{"compound": "LiY2OsO6", "space_group": "P2_1/c, #14", "method": "SevenNet-0 (machine-learned potential)", "bulk modulus [GPa]": 104}
{"compound": "ordered BaZr0.5Ti0.5O3", "space_group": "P4/mmm, #123", "method": "evGW0@PBEsol", "photon energy at which the absorption coefficient reaches 10 μm⁻¹ [eV]": 4.978, "reflectance (589 nm) [%]": 13.19, "RI at 589 nm": 2.140, "optical constant k at λ = 589 nm": 0.000, "RI at 193 nm": 2.040, "optical constant k at λ = 193 nm": 0.869}
{"compound": "alpha-TiCl3", "space_group": "R-3, #148", "system": "constrained to the VCl3 lattice", "method": "r²SCAN+rVV10", "total magnetic moment per atom [μ_B/atom]": 0.25}
{"compound": "AgSmSe2", "space_group": "R-3m, #166", "method": "GGA-PBEsol", "enthalpy of formation [eV per atom]": -1.07}
{"compound": "Pd3Sn", "space_group": "Fm-3m, #225", "system": "constrained to the Cu3Sn lattice", "method": "HSE06 hybrid DFT", "DOS within ~0.2 eV of EF [states/eV per atom]": 0.285, "avg. Fermi velocity vF [10⁵ m/s]": 11.96}
{"compound": "Mg4La2PtAg", "space_group": "Amm2, #38", "method": "GGA-PBEsol", "lowest optical phonon frequency at Γ (imaginary shown as negative) [1/cm]": 61.34}
{"compound": "MgTaCo4Ga2", "space_group": "P4/mmm", "method": "PBEsol+DMFT", "max. long-lived d moment (PM state) [μ_B]": 0.287, "maximum short-time (τ = 0) d-shell moment [μ_B]": 1.398, "mass enhancement m*/m": 1.580}
{"compound": "Mg2PtAl", "space_group": "P63/mmc", "method": "EAM (force field)", "bulk modulus [GPa]": 52}
{"compound": "cubic MoC", "space_group": "Fm-3m", "method": "OFR2", "DOS within ~0.2 eV of EF [states/eV per atom]": 0.662, "avg. Fermi velocity vF [10⁵ m/s]": 5.605, "relative energy E_rel vs. the WC-type polymorph [meV per atom]": 314.0}
{"compound": "Ca2ZnNSb", "space_group": "P2_1/m, #11", "system": "-1% isotropic strain within the (100) plane", "method": "GGA-PBEsol", "cell volume per atom [Å^3/atom]": 21.0}
{"compound": "Ta8Ru3In", "space_group": "P4/mmm, #123", "method": "GGA-PBEsol", "lowest optical phonon frequency at Γ (imaginary shown as negative) [1/cm]": 42.86}
{"compound": "zincblende BeS", "space_group": "F-43m, #216", "system": "+0.75% isotropic strain within the (111) plane", "method": "WC", "cell volume per atom [Å^3/atom]": 14.4}
{"compound": "AuGaGeSe4", "space_group": "I-4, #82", "method": "r²SCANh", "calculated Eg (direct) [eV]": 1.636}
{"compound": "Nb3CoNi2Si3", "space_group": "P3m1, #156", "system": "-1% isotropic strain within the (0001) plane", "method": "PET-OMat-S (machine-learned potential)", "strain energy [meV per atom]": 1.594, "mean in-plane stress σ∥ (positive = tensile) [GPa]": -1.747}
{"compound": "PtIrGeSi", "space_group": "Pm, #6", "system": "-1.5% isotropic strain within the (010) plane", "method": "r2SCAN meta-GGA", "d_max from Pt to its first coordination shell [Å]": 3.018, "lattice strain Δd/d0 of the (010) planes [%]": 1.446}
{"compound": "Sn2ZnO3", "space_group": "P21/m", "method": "B3PW91", "calculated band gap [eV]": 1.74}